DFT results

Within PBEsol on r2SCAN geometries, dissolved Ir in TaN (P-6m2) (rich limits set by the pure elements or spontaneous vacancies, ignoring other compounds) (remark: the same calculation in r2SCAN missed its lab check; may not be converged with the cell's size; this route is in doubt) is found to have an equilibrium activation energy Q for diffusion via Ta vacancies in the Ta-rich limit, measured from its lowest-energy site of 6.11 eV and an equilibrium Ea for Ta-vacancy-assisted diffusion from the ground-state site, N-rich of 3.44 eV.